First-principles data

Compound & Case & Theory & Remark & Result \\
\hline
silicon & F$_{\mathrm{i}}$–Pt$_{\mathrm{Si}}$, charge 0, spin 1/2, about Cs symmetry, nucleus: F with 2 Si at 1.72 to 1.85 Å, part of the defect, 3.04 Å from the atom with the most spin & PBEsol on HSE06 geometries & not a gapped ground state in this method; sensitive to the k-mesh & net spin within the atom's Voronoi cell 0.006 electrons \\
4H-silicon carbide & Mn$_{\mathrm{Si}}$, 4H polytype, charge 0, spin 3/2, on the hexagonal site of Si, about C3v symmetry, nucleus: Mn with 4 C at 1.96 to 2.00 Å, part of the defect and with the most spin & HSE & may be spin-contaminated & net spin within the atom's Voronoi cell 3.383 electrons; s-orbital spin population in the atom's PAW sphere 0.027 electrons; p-orbital spin population in the atom's PAW sphere 0.012 electrons; atomic d spin population ρ$_{d}$ (PAW sphere) 3.245 electrons \\